DFT results

| Compound | Space group | Functional | Formation energy per atom [eV per atom] |
|---|---|---|---|
| intermetallic Pd4Ag3Au | R-3m, no. 166 | PBEsol | -0.07 |
| Ge1 La2 Ru2 Si1 | P4mm, no. 99 | r²SCAN | -0.80 |
| intermetallic Sc3NiAu2 | P4/mmm, no. 123 | r²SCAN | -0.73 |
| intermetallic Sn7Pb | P-43m, no. 215 | PET-MAD-S 1.6 (machine-learned potential) | 0.03 |
| HfIn3N4 (hafnium indium nitride) | Pm-3m, no. 221 | r²SCAN | -0.27 |
| BaHfN2 | P4/nmm | optPBE-vdW | -1.54 |
| Nb2W2VC5 (niobium tungsten vanadium carbide) | P3m1, no. 156 | OFR2 | -0.24 |
| intermetallic Nb2TaRh | P4/mmm, no. 123 | PET-OMat-S (machine-learned potential) | -0.21 |